We ran HSE06 on aluminum arsenite (AlAsO$_3$) [R$\bar{3}$] and found that its theoretical least direct gap is 5.69 eV and its theoretical band gap with spin-orbit coupling is 5.10 eV.
When eitelite Na$_2$MgC$_2$O$_6$ is calculated with r2SCAN, the theoretical band gap is 5.25 eV.
We ran RPBE on the (0 0 1) face of Nb$_5$Sr$_2$O$_9$ [P4/mmm] and found that its adsorption energy of CO by RPBE is -1.603 eV.
We ran r²SCAN+rVV10 on Y$_2$OBr$_2$ [C2/m] and found that its volume is 25.4 Å³/atom.